Computed values

## silicon (100) surface in the 2×1 reconstruction with one hydrogen atom at each end of every dimer, etch step (*Si)2(*SiH)Si• + CH2F2(g) → (*Si)2(*SiH)SiF + CH2F(g) (the dangling bond taking F from CH2F2), A_cell = 1.18 nm²
r2SCAN+rVV10 results
change in the cell's outward dipole (at the transition state, from the surface before the step): 0.42 e Å
Hirshfeld charge of the reacting Si atom (at the transition state): 0.08 e
Hirshfeld charge of the reacting C atom (at the transition state): 0.12 e
Hirshfeld charge of the reacting F atom (at the transition state): -0.14 e
change in the cell's outward dipole (after the step, with any gaseous product gone, from the surface before the step): -0.12 e Å

## reaction [Ca(C3H2O4)(H2O)7](aq) ⇌ [Ca(C3H2O4)(OH)(H2O)5]⁻(aq) + H2O + H⁺(aq), ligand, in any protonation state: malonate
PBE0-D3(BJ)/SMD//B3LYP-D4 with no outer waters and a literature proton hydration energy results
remark: the same calculation in ωB97M-V/SMD missed its lab check; the method's mean absolute error on like measurements is 4.1 log units
pKa at 25 °C: 17.1

## a-InGaO (In:Ga = 1:1), In atom (neighbours O at 2.11, 2.15, 2.17, 2.28 and 2.31 Å; H at 1.77 Å; nearest metal Ga at 3.04 Å; 1.77 Å from the defect) at interstitial H (charge -1; as H on metal; nearest metals In at 1.8 Å, In at 2.1 Å, Ga at 2.7 Å, In at 3.2 Å and Ga at 3.4 Å)
LAK on r2SCAN geometries results
remark: such values missed their lab check, which had only other elements; a learned potential made the glass; usually not the lowest form at this charge; includes a lasting rearrangement of the glass; the sign means little, as η is near 1
quadrupole coupling C_Q of ¹¹⁵In: 259 MHz
field-gradient asymmetry η: 0.93

## Al atom inserted into amorphous Si4O5N2, charge q = 0, average of all cells
r²SCAN results
remark: not checked against measurements; a learned potential made the glass; charge or spin leaves the guest in some cells; a lower path may be missing
barrier to migrate 10 Å from its lowest site: 3.19 eV

## a-InZnO (In:Zn = 1:5), nearest metal to an H on metal at interstitial H (charge -1)
HSE06 on r2SCAN geometries results
remark: such values missed their lab check; a learned potential made the glass; some sites aren't minima in HSE06; some sites include a lasting rearrangement of the glass; most sites probably have a lower form
size of the quadrupole coupling C_Q of ⁶⁷Zn (mean over 22 sites where that is Zn): 20.3 MHz
size of the quadrupole coupling C_Q of ⁶⁷Zn (lowest of 22 sites where that is Zn): 8.2 MHz
size of the quadrupole coupling C_Q of ⁶⁷Zn (highest of 22 sites where that is Zn): 31.4 MHz
scatter (1σ) of the size of the quadrupole coupling C_Q of ⁶⁷Zn (over 22 sites where that is Zn): 6.9 MHz
size of the quadrupole coupling C_Q of ⁶⁷Zn (mean over the 19 sites where it's bonded to 3 O and 1 H): 19.3 MHz
size of the quadrupole coupling C_Q of ⁶⁷Zn (mean over the 3 sites where it's bonded to 4 O and 1 H): 26.1 MHz

## electron-impact ion-pair formation from gas-phase SnCl4(NH3) producing SnCl4⁻ and NH3⁺
CCSD(T)//ωB97X-D3(BJ) results
remark: not checked against measurements
thermochemical threshold energy at 0 K: 8.38 eV

## gaseous Nb(O)HEt2, name: diethylhydridooxoniobium
ωB97X-D3(BJ) results
zero-point energy: 3.783 eV

## aluminium nitride, vanadium incorporated on the aluminum sublattice, charge +1, spin 1/2, about Cs symmetry, nucleus: Al with 4 N at 1.87 to 1.92 Å, 3.15 Å from the atom with the most spin, mean of 2 alike
r2SCAN on HSE06 geometries results
remark: sensitive to the k-mesh
quadrupole coupling eQVzz/h of ²⁷Al: 3.51 MHz
net spin on the atom (in its Voronoi cell): 0.005 electrons